{"formula": "the gas-phase reaction AsH2(SMe) → AsH + MeSH", "xc": "ωB97M(2)//PBE0-D3(BJ)", "remark": "not checked against measurements; the products need a change of spin", "ΔH‡ (298 K), one step [kJ mol⁻¹]": 182.1}
{"formula": "gas-phase reaction Al(C2H5)I2 → AlHI2 + C2H4", "xc": "RPBE//PBE0-D3(BJ)", "remark": "the same calculation in ωB97M-V missed its lab check on main-group barriers", "enthalpy of activation at 298 K for a single step [kJ mol⁻¹]": 135.4}
{"formula": "the gas-phase reaction Mo(NtBu)2(NMe2)2 → Mo(NtBu)2H(NMe2) + MeN=CH2", "xc": "ωB97M(2)//PBE0-D3(BJ)", "remark": "not checked against measurements", "ΔH‡ (298 K), one step [kJ mol⁻¹]": 179.9}
{"formula": "gas-phase reaction MoCl4(PMe3)2 + SiH4 → MoHCl3(PMe3)2 + SiH3Cl", "xc": "ωB97M-V//PBE0-D3(BJ)", "remark": "not checked against measurements; oxidative addition wasn't searched", "enthalpy of activation at 298 K (one step, relative to separated reactants) [kJ mol⁻¹]": 137.6, "ΔG‡ (298 K, 1 bar), one step, relative to separated reactants [kJ mol⁻¹]": 191, "ΔG‡ (500 K, 1 bar), one step, relative to separated reactants [kJ mol⁻¹]": 227, "ΔG‡ (700 K, 1 bar), one step, relative to separated reactants [kJ mol⁻¹]": 262}
{"formula": "gas-phase ligand-exchange reaction Si(OCH3)4 + Si2H6 → SiH(OCH3)3 + CH3OSiH2SiH3", "xc": "PBE0-D3(BJ)//ωB97X-D3(BJ)", "remark": "not checked against measurements", "enthalpy barrier at 298 K with respect to the free reactants on the singlet potential energy surface [kJ mol⁻¹]": 99.7}
{"formula": "gas-phase reaction Al(N(CH3)2)2(acac) → Al(CH3C(O)CHC(CH2)O)(N(CH3)2) + HN(CH3)2", "case": "acac: acetylacetonate", "xc": "r²SCAN-D4//PBE0-D3(BJ)", "remark": "the same calculation in ωB97M-V missed its lab check on main-group barriers; the saddle lies below the separated products", "enthalpy of activation at 298 K for a single step [kJ mol⁻¹]": 111.5}
{"formula": "the gas-phase reaction SnCp2 + H2O → SnCp(OH) + CpH", "xc": "ωB97M(2)//PBE0-D3(BJ)", "remark": "not checked against measurements; the barrier from the reactants' complex may be much higher", "enthalpy of activation at 298 K (one step, relative to separated reactants) [kJ mol⁻¹]": 52.0}
{"formula": "the gas-phase reaction SiH3(NSi2H6) + NH3 → SiH3(NH2) + disilazane", "case": "NSi2H6: disilylamido", "xc": "r²SCAN-D4//PBE0-D3(BJ)", "remark": "not checked against measurements; the barrier from the reactants' complex may be much higher", "enthalpy of activation at 298 K (one step, relative to separated reactants) [kJ mol⁻¹]": 105.5}
{"formula": "gas-phase reaction MoCl5 + HF → MoFCl4 + HCl", "xc": "ωB97M(2)//PBE0-D3(BJ)", "remark": "not checked against measurements; the barrier from the reactants' complex may be much higher", "enthalpy of activation at 298 K (one step, relative to separated reactants) [kJ mol⁻¹]": 20.0}
{"formula": "gas-phase reaction TeHCl → Te + HCl", "xc": "ωB97M-V//PBE0-D3(BJ)", "remark": "not checked against measurements; spin-contaminated; the products need a change of spin", "ΔH‡ (298 K), one step [kJ mol⁻¹]": 163.1, "Gibbs activation energy of the one-step reaction at 298 K and 1 bar [kJ mol⁻¹]": 163, "Gibbs activation energy of the one-step reaction at 500 K and 1 bar [kJ mol⁻¹]": 163, "Gibbs activation energy of the one-step reaction at 700 K and 1 bar [kJ mol⁻¹]": 164}
{"formula": "gas-phase reaction Ti(NEtMe)4 → TiH(NEtMe)3 + MeN=CHMe", "xc": "ωB97M-V//PBE0-D3(BJ)", "remark": "not checked against measurements", "ΔH‡ (298 K), one step [kJ mol⁻¹]": 177.8, "Gibbs activation energy of the one-step reaction at 298 K and 1 bar [kJ mol⁻¹]": 187, "Gibbs activation energy of the one-step reaction at 500 K and 1 bar [kJ mol⁻¹]": 191, "Gibbs activation energy of the one-step reaction at 700 K and 1 bar [kJ mol⁻¹]": 194}
{"formula": "gas-phase reaction Mo(OEt)4 → Mo(OH)(OEt)3 + C2H4", "xc": "ωB97M-V//PBE0-D3(BJ)", "remark": "not checked against measurements", "ΔH‡ (298 K), one step [kJ mol⁻¹]": 259.2, "Gibbs activation energy of the one-step reaction at 298 K and 1 bar [kJ mol⁻¹]": 256, "Gibbs activation energy of the one-step reaction at 500 K and 1 bar [kJ mol⁻¹]": 254, "Gibbs activation energy of the one-step reaction at 700 K and 1 bar [kJ mol⁻¹]": 252}
{"formula": "gas-phase reaction HfMe4 + H2O → HfMe3(OH) + CH4", "xc": "ωB97M-V//PBE0-D3(BJ)", "remark": "not checked against measurements; a structure keeps a stray imaginary mode; the reactants first form a complex; the barrier from the reactants' complex may be much higher", "enthalpy of activation at 298 K (one step, relative to separated reactants) [kJ mol⁻¹]": -10.2, "ΔG‡ (298 K, 1 bar), one step, relative to separated reactants [kJ mol⁻¹]": 34, "ΔG‡ (500 K, 1 bar), one step, relative to separated reactants [kJ mol⁻¹]": 62, "ΔG‡ (700 K, 1 bar), one step, relative to separated reactants [kJ mol⁻¹]": 90}
{"formula": "the gas-phase reaction Si(CH3)3(OCH(CH2N(CH3)2)(CH3)) → CH3N(CH3)CH2CHCH2 + Si(CH3)3(OH)", "xc": "r²SCAN+rVV10//PBE0-D3(BJ)", "remark": "the same calculation in ωB97M-V missed its lab check on main-group barriers", "enthalpy of activation at 298 K for a single step [kJ mol⁻¹]": 240.6}
{"formula": "gas-phase oxidative addition MoCp2 + CH3OH → MoH(CH3O)Cp2", "xc": "PW6B95-D3(BJ)//ωB97X-D3(BJ)", "remark": "the same calculation in ωB97M-V missed its lab check on activation energies", "activation enthalpy at 298 K relative to the separated reactants on the triplet surface [kJ mol⁻¹]": 123.2}
{"formula": "the gas-phase reaction BH2F → BF + H2", "xc": "CCSD(T)//PBE0-D3(BJ)", "remark": "the same calculation in ωB97M-V missed its lab check on main-group barriers", "enthalpy of activation at 298 K for a single step [kJ mol⁻¹]": 393.8}
{"formula": "gas-phase reaction Al(acac)(CH3)2 → Al(CH3C(O)CHC(CH2)O)(CH3) + CH4", "case": "acac: acetylacetonate", "xc": "r²SCAN+rVV10//PBE0-D3(BJ)", "remark": "the same calculation in ωB97M-V missed its lab check on main-group barriers", "enthalpy of activation at 298 K for a single step [kJ mol⁻¹]": 204.3}
{"formula": "gas-phase reaction Rh(Me-amd)(cod) + H2 → RhH(cod) + HMe-amd", "case": "Me-amd: N,N'-dimethylacetamidinato, cod: 1,5-cyclooctadiene", "xc": "PBE0-D3(BJ)", "remark": "not checked against measurements; the saddle lies below the separated products; oxidative addition wasn't searched", "enthalpy of activation at 298 K (one step, relative to separated reactants) [kJ mol⁻¹]": 59.0, "activation entropy ΔS‡ at 298 K and 1 bar, elementary step, referenced to the isolated reactants [J/(mol K)]": -129}
{"formula": "the gas-phase reaction Si(OEt)4 → Si(OH)(OEt)3 + C2H4", "xc": "PBE0-D3(BJ)", "remark": "not checked against measurements", "ΔH‡ (298 K), one step [kJ mol⁻¹]": 257.9, "entropy change from reactants to transition state at 298 K and 1 bar, one step [J/(mol K)]": 18}
{"formula": "the gas-phase reaction Cu(Me-amd) → CuH + CH3NC(CH3)NCH2", "case": "Me-amd: N,N'-dimethylacetamidinate", "xc": "PBE0-D3(BJ)", "remark": "the same calculation in ωB97M-V missed its lab check on main-group barriers; the saddle lies below the separated products", "enthalpy of activation at 298 K for a single step [kJ mol⁻¹]": 52.2, "Eyring activation entropy at 298 K and 1 bar (single step) [J/(mol K)]": -22}
{"formula": "gas-phase reaction W(NEtMe)6 + H2O → W(NEtMe)5(OH) + HNEtMe", "xc": "ωB97M(2)//PBE0-D3(BJ)", "remark": "not checked against measurements; the barrier from the reactants' complex may be much higher", "enthalpy of activation at 298 K (one step, relative to separated reactants) [kJ mol⁻¹]": 186.2}
{"formula": "gas-phase reaction Al(CH3)3 → Al(CH2)(CH3) + CH4", "xc": "ωB97M(2)//PBE0-D3(BJ)", "remark": "the same calculation in ωB97M-V missed its lab check on main-group barriers", "enthalpy of activation at 298 K for a single step [kJ mol⁻¹]": 325.3}
{"formula": "the gas-phase reaction Rh(iPr-amd)3 + NH3 → Rh(NH2)(iPr-amd)2 + HiPr-amd", "case": "iPr-amd: N,N'-diisopropylacetamidinato", "xc": "ωB97M-V//PBE0-D3(BJ)", "remark": "not checked against measurements; the saddle lies below the separated products; the barrier from the reactants' complex may be much higher", "enthalpy of activation at 298 K (one step, relative to separated reactants) [kJ mol⁻¹]": 9.8, "ΔG‡ (298 K, 1 bar), one step, relative to separated reactants [kJ mol⁻¹]": 62, "ΔG‡ (500 K, 1 bar), one step, relative to separated reactants [kJ mol⁻¹]": 95, "ΔG‡ (700 K, 1 bar), one step, relative to separated reactants [kJ mol⁻¹]": 128}
{"formula": "gas-phase silyl group transfer between TiF4 and SiH4 producing Ti(SiH3)F3 and HF", "xc": "CCSD(T)//ωB97X-D3(BJ)", "remark": "not checked against measurements; its basis overbinds saddles with such heavy atoms, so the barrier is probably too low", "enthalpy barrier at 298 K with respect to the free reactants on the singlet potential energy surface [kJ mol⁻¹]": 209.2}
{"formula": "gas-phase ligand-exchange reaction Al(CH3)3 + Si2H6 → AlH(CH3)2 + CH3SiH2SiH3", "xc": "r²SCAN-D4//ωB97X-D3(BJ)", "remark": "not checked against measurements", "enthalpy barrier at 298 K with respect to the free reactants on the singlet potential energy surface [kJ mol⁻¹]": 73.8}
{"formula": "gas-phase reaction SiHCl3 + H2O → SiCl3(OH) + H2", "xc": "PBE0-D3(BJ)", "remark": "not checked against measurements; the barrier from the reactants' complex may be much higher", "enthalpy of activation at 298 K (one step, relative to separated reactants) [kJ mol⁻¹]": 130.5, "activation entropy ΔS‡ at 298 K and 1 bar, elementary step, referenced to the isolated reactants [J/(mol K)]": -142}
{"formula": "the gas-phase ligand exchange TiI4 + Zn(C2H5)2 → Ti(C2H5)I3 + Zn(C2H5)I", "xc": "PBE0-D3(BJ)//ωB97X-D3(BJ)", "remark": "not checked against measurements; part of the path wasn't followed, so the barrier may be higher", "enthalpy barrier at 298 K with respect to the free reactants on the singlet potential energy surface [kJ mol⁻¹]": -10.5}
{"formula": "MoCl4 + HN(CH3)2 → Mo(N(CH3)2)Cl3 + HCl (protonolysis, gas phase)", "xc": "PBE0-D3(BJ)//ωB97X-D3(BJ)", "remark": "the same calculation in ωB97M-V missed its lab check on activation energies", "activation enthalpy at 298 K relative to the separated reactants on the triplet surface [kJ mol⁻¹]": 24.6}
{"formula": "gas-phase reaction GaCp3 + H2O → GaCp2(OH) + CpH", "xc": "r²SCAN-D4//PBE0-D3(BJ)", "remark": "not checked against measurements; the barrier from the reactants' complex may be much higher", "enthalpy of activation at 298 K (one step, relative to separated reactants) [kJ mol⁻¹]": -4.6}
{"formula": "gas-phase oxidative addition Ru(cymene) + H2O → RuH(cymene)(OH)", "case": "cymene: p-cymene", "xc": "PBE0-D3(BJ)//ωB97X-D3(BJ) (ωB97X-V for some structures)", "remark": "the same calculation in ωB97M-V missed its lab check on activation energies", "enthalpy barrier at 298 K with respect to the free reactants on the singlet potential energy surface [kJ mol⁻¹]": 17.4}
{"formula": "the gas-phase reaction MoCl5 + SiF(OH)(OSiH3)2 → Mo(OSiF(OSiH3)2)Cl4 + HCl", "case": "second reactant: a molecular model of a silanol beside a fluoride; surface modeled: silica", "xc": "r²SCAN-D4//ωB97X-D3(BJ)", "remark": "not checked against measurements", "ΔH‡(298 K) relative to separated reactants on the doublet surface [kJ mol⁻¹]": -5.3}
{"formula": "the gas-phase oxygen transfer Rh(acac)(CO) + N2O → RhO(acac)(CO) + N2", "case": "acac: acetylacetonate", "xc": "PW6B95-D3(BJ)//ωB97X-D3(BJ)", "remark": "the same calculation in ωB97M-V missed its lab check on activation energies; part of the path wasn't followed, so the barrier may be higher", "activation enthalpy at 298 K relative to the separated reactants on the triplet surface [kJ mol⁻¹]": 103.3}